Simulation summary

[LDA] magnesium cadmium zinc sulfide MgCdZn2S4 (space group P-42m, No. 111), -2% biaxial strain in the (001) plane: calculated Eg (direct) = 2.158 eV
[MACE-MPA-0 (machine-learned potential)] silver lead bromide Ag2PbBr4 (space group C2/m, No. 12), -0.75% biaxial strain in the (010) plane: mean atomic volume = 34.8 Å³/atom
[HSE06] intermetallic Hf2TaNi (space group P4/mmm, No. 123): ΔHf = -0.15 eV per atom
[PBEsol] Zn2Lu2AsSbO2 (space group P4mm, No. 99): ΔHf = -1.70 eV per atom
[AM05] ZrIrCu (space group Cmcm): ΔHf = -0.56 eV per atom
[r²SCAN] rubidium beryllium arsenide RbBe4As3 (space group P4/mmm, No. 123): calculated energy band gap = 0.86 eV
[HSE06] In6BAs7 (space group R3m, No. 160): calculated energy band gap = 0.00 eV
[HSE06] In2Ni2BiSb (space group P-4m2): mean atomic volume = 20.7 Å³/atom
[r²SCAN] Ga2InIr3Hf3Mg3 (space group Imm2, No. 44): mean atomic volume = 16.7 Å³/atom
[HSE06] HfTiAl2 (space group P4/mmm), +1.5% shear strain between [001] and [110]: calculated energy band gap = 0.00 eV
[r²SCAN] intermetallic Ti6PdPb (space group Pm-3, No. 200): compression modulus = 130 GPa
[PET-OMAD-S (machine-learned potential)] Ga2SSe2 (space group Cm, No. 8) (remark: without LO-TO splitting): highest Γ-point phonon frequency = 320 cm-1
[PBEsol] SnSc2SeS3 (space group Cm, No. 8): Hill shear modulus = 25.99 GPa, Young's modulus (Voigt–Reuss–Hill average) = 66.82 GPa, highest Γ-point phonon frequency of the simulation cell = 316.5 cm-1, ΔH_mix relative to Sc2SnSe4 (C2/m) and Sc2SnS4 (C2/m) = -2.681 meV/atom, polycrystalline Poisson's ratio ν (Hill average) = 0.285, longitudinal sound velocity vl (polycrystalline) = 4.742 km s⁻¹
[LDA] stannite ZnCu2GeS4 (space group I-42m, No. 121), +2.4% uniaxial strain along [001] (remark: without LO-TO splitting): highest Γ-point phonon frequency = 372 cm-1
[LDA] Ca2ScN3 (space group Immm) (remark: doubtful: a missing or small moment may come from starting with too little spin, or none): electronic density of states near the Fermi level (within about 0.2 eV) = 0.947 states/eV per atom
[PBEsol] delafossite CoPdO2: ΔHf = -0.91 eV per atom
[PET-OMAD-S (machine-learned potential)] Ir2CaSiGe (space group I4mm, No. 107) (remark: without LO-TO splitting): highest Γ-point phonon frequency = 404 cm-1
[PBEsol] HfSeH2 (space group R3m, No. 160): mean atomic volume = 11.6 Å³/atom
[RPA@r2SCAN] platinum palladium silicide PtPdSi (space group F-43m, No. 216): ΔHf = -0.63 eV per atom
[WC] BiAgSeF2 (space group Cmcm, No. 63) (remark: doubtful: it includes the strain energy of another functional's geometry): ΔHf = -1.24 eV per atom
[HSE06] calcium gold arsenide Ca2AuAs (space group Fm-3m, No. 225): calculated energy band gap = 0.41 eV
[r2SCAN-L] Ti3Zr3Ge2As (space group P-62m, No. 189), +2% biaxial strain in the (0001) plane: calculated energy band gap = 0.00 eV
[r2SCAN+rVV10] hexagonal delafossite CuYO2, -0.5% biaxial strain in the (0001) plane: calculated Eg (direct) = 2.992 eV
[MACE-MPA-0+D3(BJ) (machine-learned potential)] tin tungsten molybdenum sulfide SnWMoS6 (space group Cm, No. 8): Hill shear modulus = 31.93 GPa, Young's modulus (Voigt–Reuss–Hill average) = 78.82 GPa, polycrystalline Poisson's ratio ν (Hill average) = 0.234
[LDA (VWN)] yttrium gold germanide YAu2Ge2 (space group I4/mmm, No. 139): electronic density of states near the Fermi level (within about 0.2 eV) = 0.265 states/eV per atom
[rVV10] aluminum chloride AlCl3 (space group R-3, No. 148), at 6 GPa: calculated Eg (direct) = 5.284 eV
[r2SCAN+SOC] intermetallic NbFe4 (space group I4/mmm, No. 139): electronic density of states near the Fermi level (within about 0.2 eV) = 0.717 states/eV per atom, largest atomic spin magnetic moment = 2.786 μB, largest single-atom μ_orb (magnitude) = 0.043 μB
[r²SCAN] tin silicide Sn3Si7 (space group Imm2, No. 44): mean atomic volume = 24.1 Å³/atom
[PET-OMAD-S (machine-learned potential)] palladium silicide PdSi2 (space group Fm-3m, No. 225) (remark: without LO-TO splitting): highest Γ-point phonon frequency = 259 cm-1
[HSE06] Ba2HfTaO6 (space group P4/mmm) (remark: doubtful: it includes the strain energy of another functional's geometry): ΔHf = -3.17 eV per atom
[PET-OMat-S (machine-learned potential)] BaAlAuGa2 (space group Imm2) (remark: without LO-TO splitting): highest Γ-point phonon frequency = 225 cm-1
[SevenNet-0+D3(BJ) (machine-learned potential)] rubidium gold fluoride RbAuF6 (space group R-3, No. 148): ΔHf = -1.49 eV per atom